Calculated properties

CdCl₆Na₂Pb (space group R3), neutral Cl vacancy defect (site 1 of 2), 30-atom simulation cell, with respect to the elemental phases
functional: HSE06
remark: doubtful: it includes the strain energy of another functional's geometry
E_form: 3.36 eV

ordered Ga₀.₅Al₀.₅As₀.₂₅Sb₀.₇₅ (space group Cm), neutral As-on-Sb antisite (site 5 of 6), 48-atom simulation cell, with respect to the elemental phases
functional: r²SCAN
E_form: -0.39 eV

KV3Sb5 (space group P6/mmm), neutral V vacancy, 27-atom cell, from the pure elements
functional: optB88-vdW
remark: doubtful: it includes the strain energy of another functional's geometry
E_form: 0.77 eV

Au₁₂InMg₃ (space group P4/mmm), neutral Au-on-Mg antisite (site 1 of 2), 32-atom simulation cell, with respect to the elemental phases
functional: r²SCAN
E_form: 1.52 eV

Ca₃InN₃ (space group P6₃/m), neutral H interstitial defect, 28-atom simulation cell, with respect to the elemental phases
functional: MACE-MPA-0 (machine-learned potential)
E_form: -0.73 eV

CoLaNaO₆W (space group P2₁/m), neutral Co vacancy defect, 40-atom simulation cell, with respect to the elemental phases
functional: PBEsol
remark: doubtful
E_form: 0.92 eV

Al₄CoTi (space group Amm2), neutral Co vacancy defect, 36-atom simulation cell, with respect to the elemental phases
functional: r²SCAN+rVV10
E_form: 1.31 eV

Hf₃S₂Se₃Te (space group Cm), neutral Te interstitial, 27-atom simulation cell, with respect to the elemental phases
functional: rVV10
E_form: 2.59 eV

AsCaCu (space group P31m), neutral As vacancy defect (next to 6 Ca and 3 Cu), 27-atom simulation cell, with respect to the elemental phases
functional: OFR2
remark: doubtful: it includes the strain energy of another functional's geometry
E_form: 3.61 eV

In₃Ti₄W (space group P4/mmm), neutral In-on-W antisite, 32-atom simulation cell, with respect to the elemental phases
functional: rev-vdW-DF2
remark: doubtful: it includes the strain energy of another functional's geometry
E_form: 0.43 eV

Pd₃Pt₄ (space group Immm), neutral Pd vacancy defect (next to 6 Pd and 6 Pt), 35-site supercell, μ_Pd at the Pd-rich limit
functional: PBEsol
E_form: 1.36 eV

MoTa₇ (space group Pmmm), neutral Mo-on-Ta antisite (site 4 of 5), 32-site supercell, μ_Mo at the Mo-rich limit
functional: PBEsol
E_form: -0.22 eV

AsBa₄ (space group I4/m), neutral Ba interstitial, 25-site supercell, μ_Ba at the Ba-rich limit
functional: WC
remark: doubtful: it includes the strain energy of another functional's geometry
E_form: 1.29 eV

Zr2GaN (space group R3m), neutral N vacancy, 28-atom cell, from the pure elements
functional: r²SCAN-L
remark: doubtful: it includes the strain energy of another functional's geometry
E_form: 4.60 eV

Pt3SeTe5 (space group P31m), neutral Te-on-Pt antisite, 27-atom cell, from the pure elements
functional: SOGGA
remark: doubtful: it relaxed to a cell whose proportions differ from the given one's by over 8%
E_form: 1.96 eV

BSe, neutral B-on-Se antisite in a sheet, 36-site supercell, μ_B at the B-rich limit
functional: PBEsol
E_form: 2.51 eV

MgCu2In (space group P63/mmc), neutral Mg-on-Cu antisite, 32-atom cell, from the pure elements
functional: HSE06
remark: doubtful: it includes the strain energy of another functional's geometry
E_form: 0.58 eV

Ag₅LaZn₇ (space group C2), neutral Zn vacancy defect (next to 4 Ag, 2 La and 6 Zn), 26-atom simulation cell, with respect to the elemental phases
functional: PET-OMat-S (machine-learned potential)
E_form: 0.50 eV

Sc3Ir3Ge2Si (space group P31m), neutral Ir vacancy, 27-atom cell, from the pure elements
functional: PET-MAD-S 1.6 (machine-learned potential)
E_form: 2.34 eV

AsBBa₂Pd₆ (space group C2/m), neutral H interstitial defect, 30-atom simulation cell, with respect to the elemental phases
functional: LDA
remark: doubtful: it includes the strain energy of another functional's geometry
E_form: -0.57 eV

HfV2WO10 (space group P4), neutral O interstitial, 28-atom cell, from the pure elements
functional: vdW-DF-cx
remark: doubtful: it includes the strain energy of another functional's geometry
E_form: 0.03 eV

ordered WS₀.₂₅Te₁.₇₅ (space group P3m1), neutral S-on-Te antisite (site 1 of 7), 36-atom simulation cell, with respect to the elemental phases
functional: PBEsol
remark: doubtful: it includes the strain energy of another functional's geometry
E_form: -1.43 eV

BaRhO6I (space group P312), neutral H interstitial, 27-atom cell, from the pure elements
functional: HSE06
remark: doubtful: it includes the strain energy of another functional's geometry
E_form: 0.31 eV

Al₃Co₂Cu₂ (space group Cm), neutral Al-on-Co antisite (13-fold site), 35-atom simulation cell, with respect to the elemental phases
functional: r²SCAN+rVV10
remark: doubtful: it includes the strain energy of another functional's geometry
E_form: 0.75 eV